Sr2LaRh4Sb3 (space group No. 21), Ru on the Rh site (Ru_{Rh}) (site 1 of 3), 1 in 12; MACE-MPA-0 (machine-learned potential); substitutional energy: 0.8 eV
Fe5Pt2PdNi2 (space group No. 99), Mo on the Fe site (Mo_{Fe}) (next to 4 Fe and 8 Ni), 20% Mo; AM05; density of states within about 0.4 eV of the Fermi energy: 0.902 states/eV per atom; spin polarization near the Fermi level: -36.48 %; total spin magnetic moment of the cell: 13.39 μB; largest local magnetic moment (spin contribution): 2.955 μB
BaZn2Al(11-20) (space group No. 166), 6.6 Å film; PBEsol; density of states within about 0.2 eV of the Fermi energy: 0.610 states/eV per atom
SrAgO2 (space group No. 123), Mn on the Ag site (Mn_{Ag}), 1 in 8; HSE06 (remark: doubtful: the cells may differ in a second way, such as a distortion that only some of them made, so their differences needn't come from the stated change); density of states within about 0.4 eV of the Fermi energy: 0.075 states/eV per atom
Ca2Zn3Ga4Si (space group No. 21), Al on the Ga site (Al_{Ga}) (site 3 of 3), 1 in 12; r²SCAN; cell parameter a: 5.825 Å; b: 5.828 Å; cell parameter along the c axis: 11.00 Å; ⟨dNN⟩ (dopant site, 5-fold coordination): 2.544 Å; relative change in volume per atom: 0.325 %
NbIr2Co (space group P4/mmm), Mn substituting for Co, 1 in 8; HSE06 (remark: doubtful: it includes the strain energy of another functional's geometry); substitutional energy: -5.2 eV
TiWSi (space group Pnma), neutral Ti vacancy, 24-atom cell; PBEsol; density of states within about 0.4 eV of the Fermi energy: 0.417 states/eV per atom
MgSc2In (space group Pmmm), (110) surface, 5.2 Å film; HSE06; computed energy band gap: 0.0 eV
LaRhGe(001) (space group No. 12), 5.2 Å film; r2SCAN+SOC; density of states within about 0.2 eV of the Fermi energy: 0.762 states/eV per atom
VMoIr6 (space group P-6m2), neutral V-on-Ir antisite (site 2 of 2), 24-atom cell; r2SCAN+D3(BJ); density of states within about 0.4 eV of the Fermi energy: 0.601 states/eV per atom
MgYPd(10-10) (space group No. 189), 19.2 Å film; GAM; computed energy band gap: 0.0 eV
PdCuZn2 (space group P4/mmm), neutral Pd vacancy, 32-atom cell, from the pure elements; PBEsol; ΔEf: 1.7 eV